DFT results

2H-TaSe2 in P63/mmc, iodine-for-selenium substitution, 1 in 16
functional: r²SCAN+D3(BJ)
remark: doubtful: the cells may differ in a second way, such as a distortion that only some of them made, so their differences needn't come from the stated change
average DOS within approximately ±0.4 eV of the Fermi level: 0.486 states/eV per atom

Nb4InTe4Se4 in F-43m
functional: HSE06
average DOS within approximately ±0.4 eV of the Fermi level: 0.600 states/eV per atom

indium antimonide (InSb) in P4/nmm
functional: OFR2
average DOS within approximately ±0.4 eV of the Fermi level: 0.363 states/eV per atom

intermetallic Pt5Pd2Zn in Pbam
functional: r²SCAN+rVV10
average DOS within approximately ±0.4 eV of the Fermi level: 1.038 states/eV per atom

intermetallic YPd5Sn in P4/mmm
functional: r²SCAN
average DOS within approximately ±0.4 eV of the Fermi level: 0.200 states/eV per atom

LaIrRhAs2 in Cmme, Si substituting for As (4-fold site), 1 in 12
functional: r²SCAN+SOC
average DOS within approximately ±0.4 eV of the Fermi level: 0.562 states/eV per atom

hafnium zirconium tantalum selenide (Hf2Zr2TaSe10) in P-3m1, neutral antisite tantalum on the zirconium sublattice, 45-atom cell
functional: rVV10
average DOS within approximately ±0.4 eV of the Fermi level: 0.310 states/eV per atom

intermetallic Ca3Pd7Ag2 in C2/m, neutral antisite palladium on the calcium sublattice (16-fold site), 36-atom cell
functional: HSE12s
average DOS within approximately ±0.4 eV of the Fermi level: 0.344 states/eV per atom

Au5CuBi in P4/mmm, Zn substituting for Cu, 1 in 4
functional: r²SCAN+rVV10
average DOS within approximately ±0.4 eV of the Fermi level: 0.341 states/eV per atom

intermetallic Zr3Sc3Sn2 in Fmmm
functional: r²SCAN
average DOS within approximately ±0.4 eV of the Fermi level: 1.190 states/eV per atom
shear modulus (VRH average): 40.52 GPa
E_VRH: 105.1 GPa
ΔE_mix vs. Pm-3m Sc3Sn and Pm-3m Zr3Sn: 7.552 meV atom⁻¹
ν (Hill average): 0.297
polycrystalline P-wave velocity: 4.840 km/s

barium cobalt sulfide (BaCo2S3) in Cmcm, bromine-for-sulfur substitution (4-fold site), 1 in 12
functional: PBEsol
average DOS within approximately ±0.4 eV of the Fermi level: 0.781 states/eV per atom
near-E_F spin polarization: -2.25 %
net spin magnetic moment per cell: 8.96 μB
maximum local spin moment: 1.243 μB

magnesium yttrium oxide (MgY3O) in C2/m
functional: PBEsol
average DOS within approximately ±0.4 eV of the Fermi level: 0.738 states/eV per atom

intermetallic MoAl5 in C2/c, silver-for-aluminum substitution (next to 10 Al and 2 Mo), 1 in 30
functional: PBEsol
average DOS within approximately ±0.4 eV of the Fermi level: 0.210 states/eV per atom

fluorite-type PtSn2 in Fm-3m, iron-for-platinum substitution, 1 in 8
functional: HSE06
remark: doubtful
average DOS within approximately ±0.4 eV of the Fermi level: 0.222 states/eV per atom

calcium carbide (CaC6) in P63/mmc, neutral vacant calcium site, 42-atom cell
functional: LDA
average DOS within approximately ±0.4 eV of the Fermi level: 0.209 states/eV per atom

zirconium oxide (Zr5O8) in R-3m
functional: r²SCAN
average DOS within approximately ±0.4 eV of the Fermi level: 0.216 states/eV per atom

lanthanum gallium chloride (La3Ga4Cl) in I4/mcm, selenium-for-chlorine substitution, 1 in 4
functional: r²SCAN+rVV10
average DOS within approximately ±0.4 eV of the Fermi level: 0.329 states/eV per atom

intermetallic Ca2PdZn3Al4 in P-4m2
functional: HSE06
average DOS within approximately ±0.4 eV of the Fermi level: 0.390 states/eV per atom

intermetallic SrPd2In in R-3m, neutral vacant palladium site, 32-atom cell
functional: HSE06
average DOS within approximately ±0.4 eV of the Fermi level: 0.412 states/eV per atom

intermetallic TiMnCu4Ga2 in P4/mmm, tantalum-for-titanium substitution, 1 in 4
functional: BEEF-vdW
average DOS within approximately ±0.4 eV of the Fermi level: 0.375 states/eV per atom
near-E_F spin polarization: 5.28 %
net spin magnetic moment per cell: 15.64 μB
maximum local spin moment: 3.557 μB

B2 CoGa in Pm-3m
functional: BEEF-vdW
average DOS within approximately ±0.4 eV of the Fermi level: 0.622 states/eV per atom

barium magnesium silver silicide (BaMg2AgSi) in I4mm, neutral antisite silicon on the silver sublattice, 25-atom cell
functional: r²SCAN
average DOS within approximately ±0.4 eV of the Fermi level: 0.358 states/eV per atom

iridium bismuth oxide (IrBi2O6) in Pc
functional: HISS
average DOS within approximately ±0.4 eV of the Fermi level: 0.182 states/eV per atom

intermetallic ScTiNi4Ga2 in P-6m2, neutral vacant nickel site (next to 3 Ga, 4 Ni, 3 Sc and 1 Ti), 32-atom cell
functional: SCAN+rVV10
average DOS within approximately ±0.4 eV of the Fermi level: 0.661 states/eV per atom

intermetallic BaIr2Sn2 in Cmme, nickel-for-iridium substitution (4-fold site), 1 in 12
functional: LDA
average DOS within approximately ±0.4 eV of the Fermi level: 0.658 states/eV per atom

AgInTe2 in Pmn21
functional: BEEF-vdW
average DOS within approximately ±0.4 eV of the Fermi level: 0.103 states/eV per atom

intermetallic TaW2Mo in Fm-3m, neutral vacant molybdenum site, 32-atom cell
functional: AM05
average DOS within approximately ±0.4 eV of the Fermi level: 0.596 states/eV per atom

PtNi7Ge5Si3 in Pm, manganese-for-nickel substitution (site 2 of 7), 1 in 14
functional: r²SCAN
average DOS within approximately ±0.4 eV of the Fermi level: 0.319 states/eV per atom
near-E_F spin polarization: -8.98 %
net spin magnetic moment per cell: 2.287 μB
maximum local spin moment: 2.680 μB

δ-WN in P-6m2, Sr substituting for W, 1 in 18
functional: HISS
average DOS within approximately ±0.4 eV of the Fermi level: 0.273 states/eV per atom

alpha-Sn in Fd-3m, Na substituting for Sn, 1 in 32
functional: AM05
average DOS within approximately ±0.4 eV of the Fermi level: 0.241 states/eV per atom

zinc gallium oxide (ZnGa5O8) in I-4m2, neutral vacant gallium site (4-fold site), 28-atom cell
functional: PBEsol
remark: doubtful: it relaxed to a cell whose proportions differ from the given one's by over 8%
average DOS within approximately ±0.4 eV of the Fermi level: 0.333 states/eV per atom

zirconium copper antimonide (Zr5CuSb3) in P63/mcm
functional: r²SCAN+SOC
average DOS within approximately ±0.4 eV of the Fermi level: 0.550 states/eV per atom